formula	space group	system	method	remark	result
ZrSi2 (zirconium disilicide)	Cmcm, no. 63	O_i-Vac_Zr pair	r2SCAN	not checked against measurements	formation energy relative to that of O's most stable site (extreme Zr-rich limit, where a native defect costs no energy) 3.50 eV; formation energy relative to that of O's most stable site (extreme Si-rich limit, where a native defect costs no energy) 0.00 eV; formation energy relative to that of O's most stable site (chemical potentials midway between their two extremes) 1.15 eV
Al8Mo3	C2/m, no. 12	O_i-Vac_Mo pair, Mo vacancy at the 4i site, β = 101°	r2SCAN	not checked against measurements	formation energy relative to that of O's most stable site (extreme Al-rich limit, where a native defect costs no energy) 0.29 eV; formation energy relative to that of O's most stable site (extreme Mo-rich limit, where a native defect costs no energy) 1.55 eV; formation energy relative to that of O's most stable site (chemical potentials midway between their two extremes) 0.29 eV